crystal  symmetry  system  method  remark  result
ordered KSnSe2.5S0.5  P1  -  PBEsol  -  atomic volume 30.4 Å³ per atom
CrCuTe4  P2/m  -  LDA  doubtful: it includes the strain energy of another functional's geometry  formation energy per atom 0.02 eV per atom
Ca2MgPAs  Cmc21  +1.6% biaxial strain in the (010) plane  r2SCAN  -  calculated min. direct gap 1.893 eV
Ba2SrPbSe4  P2/m  -  LDA  -  lowest optical phonon frequency at Γ (imaginary shown as negative) 47.42 cm^-1
Ge2STe3  Cm  -  rVV10  without LO-TO splitting  ω_max(Γ) 340 cm^-1
CaCuF6  R-3  -  r2SCAN  -  spin polarization ratio near the Fermi energy 100 %; largest on-site spin moment 0.658 Bohr magnetons
YRuO3  Pnma  +1.6% biaxial strain in the (010) plane  MACE-MPA-0 (machine-learned potential)  -  strain energy 5.534 meV atom⁻¹; mean biaxial stress (tension positive) 4.687 GPa
Ba2Sn3O8  C2/m  -  r2SCAN  -  formation energy per atom -2.28 eV per atom
Na2GeSeTe  P21/m  -  HSE06  -  calculated min. direct gap 1.594 eV
TiSi5C6  P3m1  -  AM05  -  atomic volume 10.7 Å³ per atom
Ga6NP4As  R3  -  HSE06  -  reciprocal of the direction-averaged inverse hole effective mass 0.357 m_e
InAl2P2Sb  Cm  -1.2% uniaxial strain along [100]  r2SCAN  -  lowest optical phonon frequency at Γ (imaginary shown as negative) 70.93 cm^-1; average lattice thermal conductivity at 300 K 22.43 W m-1 K-1; isotopically pure lattice thermal conductivity κ_pure at 300 K, averaged over x, y and z 22.59 W m-1 K-1
ordered Ge0.9Si0.1  R3m  -  BLYP  doubtful: it includes the strain energy of another functional's geometry  formation energy per atom 0.05 eV per atom
Rb2KTlI4  P2/m  -  PET-OMat-S (machine-learned potential)  -  formation energy per atom -1.40 eV per atom
Zr2P2O  C2/m  -1% biaxial strain in the (100) plane  PET-MAD-S 1.6 (machine-learned potential)  -  lowest optical phonon frequency at Γ (imaginary shown as negative) 97.57 cm^-1
LiBaSF  P4/nmm  -  r²SCAN+D4  -  εs 10.4